Calculated properties

- near-interface O vacancy in SiO2/4H-SiC(1-100), at a depth of 0.4 Å in amorphous SiO2 from interface 1, 2-fold coordinated by Si: DFT-r2SCAN (remark: one site in one model; one charge is only metastable; the same calculation in HSE06 missed its lab check) Et − Ev (+1/0), 4H-SiC -0.20 eV
- CHOH adsorbed on Ru(0001) precovered with 1.3 chd per nm², 1.59 nm² cell, chd: 1,3-cyclohexadiene: rev-vdW-DF2 (remark: this method missed its lab check on clean surfaces; an adsorbed state may be short-lived; the search may have missed a lower arrangement of the layer) ΔE_form with CH4, H2O and H2 gases as the energy reference 1.16 eV
- tetragonal RuO2 (space group P4_2/mnm, no. 136), rutile structure, shear on the (110) plane in the [001] direction, remaining stresses relaxed to zero: RPBE (remark: past the first instability in r2SCAN) shear stress (true) at 25.2% applied shear strain 23.7 GPa
- bare Re(0001) surface, ordered monolayer of the carboxylic acid C7H6O2 (R-COOH → RCOO* + ½ H2, R = phenyl), packing density 3.81 molecules/nm², 2 per supercell: optB88-vdW on rev-vdW-DF2 geometries (remark: not checked against measurements; noisy by about 0.05 eV) bare-substrate work function 5.26 eV
- dissociation of Si2H6* into SiH3SiH2* and H* on the Si-terminated Mo3Si(110) surface precovered with 8.9 Si atoms/nm², A = 1.35 nm²: rev-vdW-DF2 breaking Si-H bond distance at the TS 1.77 angstrom, magnitude of the TS imaginary frequency with the slab atoms held fixed 400 cm-1, net Bader charge of the adsorbate at the transition state -0.25 e, ZPVE correction to the forward barrier height -0.08 eV
- OH-terminated a-Ta2O5 with 1.6 HCl/nm² adsorbed (rearranged structure), cell area 1.27 nm²: r2SCAN+rVV10 (remark: one patch of a glass that a learned potential made; the starting surface has a lower form) broken backbonds per supercell 0
- near-interface nitrogen vacancy in the hBN/monolayer WSe2 heterostructure, 1.9 Å into the h-BN from interface 1, at a site bonded to 3 B: HSE06+D3(BJ) (remark: one site in one model; shallow levels aren't counted; includes a wider rearrangement of the stack) most stable charge state for EF at the valence band maximum of monolayer WSe2 1 e, most stable charge state for EF at the CBM of single-layer WSe2 0.00 e
- Mg substituting for Cu at the (112)[1-10] symmetric tilt grain boundary in θ-CuAl2, solute coverage 1.21 atoms/nm²: DFT-r2SCAN (remark: not checked against measurements; may include another fault beside the boundary; a lower structure may exist) segregation energy relative to the equivalent site in bulk CuAl2 (negative if bound), most stable site -1.01 eV
- hexagonal MoP (space group P-6m2, no. 187), diffusion of interstitial Cl, Cl kick-out mechanism on the P sublattice, rate-limiting saddle for [001] diffusion, 4 Mo and 2 P around Cl, host P relaxed off-site: DFT-r2SCAN net Bader charge of chlorine -0.67 e, Cl Bader volume 14.6 Å3
- HfO2 (space group Pca21), N on O's site next to Si on Hf's site, charge +1, at a 3-fold site of O, C1 symmetry, local vibrational mode: the 3rd highest of 3: DFT-r2SCAN (remark: its lab check passed, but had no case like this; may lie within the host's longitudinal optical band) change in harmonic wavenumber when the defect's silicon-28 atom is replaced by silicon-30 -3.2 cm-1, harmonic ¹⁴N → ¹⁵N isotope shift for the defect N atom -5.7 cm-1, Δω_harm (¹⁶O → ¹⁸O at an O site 1.67 Å from the defect Si) -19.8 cm-1
- wz-AlN:Ca,Zr with 16.7% Ca and 16.7% Zr as percentages of all cation sites, film orientation (0001), biaxial strain +3%, one Al32Ca8Zr8N48 SQS, switching path: uniform, via layered hexagonal: DFT (LDA) (remark: the same calculation in r2SCAN+rVV10 missed its lab check; real films switch at far lower fields) Ec (intrinsic, max. path slope, forward) 13.6 MV/cm, ideal coercive field from the steepest point of the switching energy profile, backward 13.5 MV/cm
- SiH2I2* → SiHI2* + H* on the Si-terminated tetragonal MoSi2(112) surface with 9.7 CO/nm² preadsorbed, A = 1.24 nm²: RPBE//rev-vdW-DF2 (remark: the layer has a lower arrangement that the search missed; the surface itself rearranges; counts from the reactant's rearranged layer; the top may be too high, as its layer is in a higher form than the reactant's; may include a further rebuilding of the surface) ETS relative to the gas-phase reactant 4.88 eV
- gaseous GeCl4(PMe3), name: tetrachloro(trimethylphosphine)germanium: binary-encounter-Bethe (BEB) theory on G0W0 levels//ωB97X-D3(BJ) (remark: not checked against measurements) total electron-impact ionization cross section Q_ion(70 eV) 30.5 Å², total electron-impact ionization cross section Q_ion(100 eV) 29.0 Å², total electron-impact ionization cross section Q_ion(200 eV) 22.1 Å², total electron-impact ionization cross section Q_ion(500 eV) 12.6 Å², total electron-impact ionization cross section Q_ion(1000 eV) 7.51 Å²
- initially clean Si(100)-p(2×2) (asymmetric dimers) with 3.4 H/nm² added, recoil ejection of H from the surface, 3.7 eV primary knock-on atom H in the topmost position, 1 H–Si bond to the slab, directed along the normal toward vacuum, 1.18 nm² cell, 0 K, one simulation: r2SCAN molecular dynamics local moment μ_H (within atomic spheres, t = 2.14 fs) 0.00 Bohr magnetons, local moment μ_H (within atomic spheres, t = 4.94 fs) 0.00 Bohr magnetons, local moment μ_H (within atomic spheres, t = 9.13 fs) 0.32 Bohr magnetons, local moment μ_H (within atomic spheres, t = 15.1 fs) 0.36 Bohr magnetons
- hafnon (HfSiO4), H_{i}–La_{Hf} pair, charge +2, spin 1, about C1 symmetry, nucleus: O with 1 Si at 1.64 Å and 1 Hf at 2.07 Å, 6.67 Å from the atom with the most spin: DFT-HSE06 (remark: the defect's images may have set the spin's place) net p-electron spin within the atom's projector augmented-wave sphere 0.452 electrons
- beta-phase Ga2O3(010), fluorinated and restructured, with terminal and bridging F, 2 F having replaced each of 2.2 O per nm², cell area 1.37 nm²: r2SCAN+rVV10 (remark: a rebuilt layer, which a real surface needn't reach; from a provisional projection) mean ICOHP of the intact back bonds to F, O before the modification (lifted surface Ga bonded to 1 F of the added atoms) -4.48 eV, mean ICOHP of the intact back bonds to F, O after the modification (lifted surface Ga bonded to 1 F of the added atoms) -5.54 eV
- hydroxylated monoclinic ZrO2(-111) surface (4.5 bridging OH/nm²), surface Zr atom (bonded to 6 O, and to S of the adsorbate; 1.6 Å below the adsorbate-free surface's top heavy atom) beside intact adsorbed MeSH, at a coverage of 0.75/nm²: r2SCAN+rVV10 (remark: at best metastable, as a reacted form is lower) shortest Zr–O bond 2.03 angstrom, longest Zr–O bond length 2.33 angstrom, substrate–adsorbate bond distance d(Zr–S) 2.85 angstrom
- tetragonal IrO2 (space group P4_2/mnm, no. 136), Ge_{i}: DFT-r2SCAN (remark: not checked against measurements; it pushes an atom of Ir off its site) solution energy of Ge relative to bulk Ge 3.26 eV
- 5-layer MoS2 with AbA BcB AbA BcB CbC stacking, stacking order: bottom → top, anions: uppercase: rev-vdW-DF2 (remark: not checked against measurements; this method probably binds layers somewhat too strongly) Eb per interface 22.69 meV/Å^2
- the reaction AlH(CH3)2* → AlH(CH3)* + CH3* on Al-terminated γ-TiAl(110) precovered with 8.8 Cl per nm², 1.37 nm² cell: rev-vdW-DF2 (remark: this method missed its lab check on clean surfaces' barriers; the layer has a lower arrangement that the search missed; the surface itself rearranges; counts from the reactant's rearranged layer; the top may be too high, as its layer is in a higher form than the reactant's; the search may have missed a lower arrangement of the layer; may include a further rebuilding of the surface; the layer is metastable) ETS relative to the gas-phase reactant -0.92 eV
- hydroxylated wurtzite ZnO(0001) surface with 5.6 OH per nm² in bridge sites, Zn atom (in C2H5OZn; bonded to O, and to 2 O of the surface) of the adsorbed product of the step O-ZnEt* + N2O → O-Zn(OEt)* + N2 (earlier: ZnEt2 binds at O-H and loses Et as C2H6), at a coverage of 0.92/nm²: HSE06 ΔSCF on r2SCAN+rVV10 geometries (remark: its lab check passed, but had no case like this; the slab has an unscreened polarization field; the slab's own field lowers the top's lines by roughly 0.2 eV against the substrate's; the product may have lower forms) Zn 2p3/2 relative binding energy (substrate line set to zero) 0.82 eV
- substitutional Sc at the Si site 3.8 Å below the Co/Si-terminated CoSi2(110) surface: r2SCAN+rVV10 on rescaled rev-vdW-DF2 geometries (remark: the same calculation in rev-vdW-DF2 missed its lab check on pure metals) substitutional energy of Sc at the Si site (μ_Sc and μ_Si from the pure solids) 0.52 eV
- amorphous In-Ga oxide (In:Ga = 1:2), Ga atom (bonded to 4 O; to 5 O without the defect; 2.79 Å from the defect) at an O vacancy (charge 0; the missing O was bonded to 1 In and 2 Ga; nearest metals In at 1.7 Å, Ga at 1.8 Å, Ga at 2.8 Å, Ga at 3.1 Å and In at 3.3 Å): HSE06 on r2SCAN geometries (remark: such values missed their lab check; a learned potential made the glass; includes a lasting rearrangement of the glass) ⁷¹Ga NMR quadrupolar coupling parameter C_Q -33.4 MHz
- CH3CH(CH2)CH3-covered Al/Cu-terminated η2-CuAl(001) surface (axes b < c < a), A = 1.23 nm²: rev-vdW-DF2 (remark: not checked against measurements) E_form per adsorbate (mean, 0.8 nm⁻², reference states CH4(g), H2(g)) 1.69 eV, E_form per adsorbate (mean, 1.6 nm⁻², reference states CH4(g), H2(g)) 1.69 eV, E_form per adsorbate (mean, 2.4 nm⁻², reference states CH4(g), H2(g)) 1.72 eV, E_form per adsorbate (mean, 3.2 nm⁻², reference states CH4(g), H2(g)) 1.74 eV, E_form per adsorbate (mean, 4.1 nm⁻², reference states CH4(g), H2(g)) 1.85 eV, E_form per adsorbate (mean, 4.9 nm⁻², reference states CH4(g), H2(g)) 2.13 eV